| Crystal | Space group | Case | Method | Remark | IP [eV] |
|---|---|---|---|---|---|
| AgCrP₂S₆ | P2/c | sheet, thickness 1 layer | DFT-LDA | not the ground state | 6.0 |
| AlSiO₃(101̄0) slab | P3̄1m | film thickness 16.4 Å | r2SCAN meta-GGA | - | 6.1 |
| Ba₂SH₂(101̄1) slab | P3̄m1 | film thickness 10.2 Å | DFT-LDA | - | 3.4 |
| MgZrN₂(101) slab | I4₁/amd | film thickness 12.0 Å | TM | - | 4.3 |
| SnGeSeTe(112̄0) slab | R3m | film thickness 6.3 Å | HSEsol | - | 5.1 |
| Si2GeSn | P2/m | (100) surface, 6.7 Å film, hydrogen-capped | r²SCAN+rVV10 | - | 4.4 |
| ZrSnS₄ | C2/c | sheet, 2 layers thick | TM | - | 6.8 |
| α-Mg₂C₃(001) slab | - | film thickness 9.3 Å | DFT-LDA | - | 3.9 |
| La2GeI2 | - | Br substituting for I in a sheet, 1 in 14 | DFT-LDA | doubtful: the result may have an error that comes from the set-up or the analysis | 5.1 |
| WMoSeTe₃ | - | sheet | DFT (PBEsol) | doubtful | 5.0 |
| KCuSe(112̄0) slab | P6₃/mmc | film thickness 8.2 Å | r2SCAN meta-GGA | - | 3.9 |
| Mo2SSe2Te | Cm | sheet, 3 layers | rVV10 | doubtful | 4.5 |